When In2Sb2TeS5 (Cm) is calculated with rVV10, the calculated energy band gap is 0.57 eV.

When a neutral Y vacancy in L12 YPd3 (Pm-3m) (32-atom cell, Pd-rich) is calculated with r2SCAN+D3(BJ)-ATM (remark: doubtful), the defect formation energy is 2.09 eV.

When a slab model of the (110) surface of Hf3 N1 Si1 (about 10 Å thick (on the ordered crystal's own axes), with Ti for the outermost Hf) is calculated with vdW-DF2, the workfunction is 4.04 eV.

When TiNi4Al5 (P4/mmm) is calculated with HSE12s, the calculated energy band gap is 0.00 eV.

When Na_Ge in beta-MoGe₂ (I4/mmm) (1 in 18) is calculated with PET-MAD-S 1.6 (machine-learned potential), the substitution energy E_sub is 1.54 eV.

When Te_Se (next to 4 Rh) in Ag1 Rh5 Se8 (F-43m) (3.12% Te) is calculated with hybrid DFT (HSE06), the electronic DOS in a window of about ±0.4 eV centered on the Fermi energy is 0.347 states/eV per atom.

We ran DFT (r2SCAN) on Va_Al[0] (next to 10 Al and 1 Ni) in Al12 Ni1 Ru1 (Amm2) (42-atom cell, from the pure elements) and found that its defect formation energy is -0.21 eV.

When a slab model of the (010) surface of Rh3 Sc1 Y2 (about 14 Å thick ({110} on the underlying cubic axes), with Pt for the outermost Rh) is calculated with DFT (r2SCAN), the calculated energy band gap is 0.00 eV.

When Zn_Sr[0] (12-fold site) in Ca3 Sr1 Zn1 (Cm) (30-atom cell) is calculated with hybrid DFT (HSE06), the electronic DOS in a window of about ±0.4 eV centered on the Fermi energy is 0.824 states/eV per atom.

We ran DFT (PBEsol) on a (110)-oriented Cu2 Ru1 Sc8 surface (C2/m) (4.5 Å film) and found that its electronic DOS in a window of about ±0.2 eV centered on the Fermi energy is 1.371 states/eV per atom.

We ran PBEsol+DMFT on Ni1 Pd1 Sn2 (P4mm) and found that its calculated energy band gap is 0.00 eV.

We ran DFT (r2SCAN) on a (100)-oriented Ge1 V7 surface (I4/mmm) (6.3 Å film) and found that its workfunction is 4.65 eV.

We ran hybrid DFT (HSE06) on a neutral Ag vacancy (site 1 of 2) in AgS2 (P2/c) (24-atom cell, Ag-rich) (remark: doubtful: it includes the strain energy of another functional's geometry) and found that its defect formation energy is 1.90 eV.

We ran v2-sregTM on Va_S[0] (site 3 of 5) in a sheet of Hf2 S5 Se1 Ti1 (27-atom cell) and found that its workfunction is 5.13 eV.

We ran vdW-DF on orthorhombic CaVO₃ (Pnma) and found that its electronic DOS in a window of about ±0.4 eV centered on the Fermi energy is 0.407 states/eV per atom.

When Co1 Fe7 (Fmmm) is calculated with EAM (force field), the bulk modulus K is 113 GPa.

We ran TM on Va_P[0] (site 1 of 5) in B1 Ga4 P5 (R3m) (40-atom cell) and found that its net spin magnetization integrated over the cell is 0.916 μB and its maximum atom-resolved spin moment is 0.249 μB.

We ran hybrid DFT (HSE06) on Fe1 Ge1 Ru1 Ti1 (F-43m) and found that its calculated minimum direct band gap is 1.492 eV.

When the (110) surface of MgSc3Fe2 (P4/mmm) (4.4 Å film) is calculated with DFT (PBEsol), the γ_surf is 1.37 J m-2.

When a (100) film of TiTaSi (about 11 Å thick (on the ordered crystal's own axes)) is calculated with DFT (PBEsol), the workfunction is 4.13 eV.

When Ni_Pd (4-fold site) in Pd3 Te4 (I4₁/amd) (1 in 12) is calculated with AM05, the electronic DOS in a window of about ±0.4 eV centered on the Fermi energy is 0.584 states/eV per atom.

When the (001) surface of FeCoNi (Pnma) (14.9 Å film) is calculated with hybrid DFT (HSE06), the calculated energy band gap is 0.00 eV.

We ran DFT (r2SCAN) on In3GaAlAsSb4 (Pm) and found that its energy relative to the composition-weighted average of In₄AlAsSb₄ and Ga₄AlAsSb₄ in their R3m forms is 15.62 meV/atom.

When Mo2 S6 Se2 Ta1 V1 (Pm) is calculated with DFT (PBEsol), the electronic DOS in a window of about ±0.4 eV centered on the Fermi energy is 0.376 states/eV per atom, the spin polarisation in the vicinity of the Fermi level is -7.36 % and the maximum atom-resolved spin moment is 0.574 μB.